Simulation summary

orthorhombic Sb2Se3, substitutional Er impurity at the Sb site, at the 4c position, 6 × Se at ⟨d⟩ = 2.95 Å; HSE06; nearest-neighbor Er-Se distance (charge state +2): 2.85 Å; Er off-site displacement, q = +2: 0.72 Å; nearest-neighbor Er-Se distance (charge state 0): 2.85 Å; Er off-site displacement, q = 0: 0.37 Å; nearest-neighbor Er-Se distance (charge state -2): 2.80 Å; Er off-site displacement, q = -2: 0.41 Å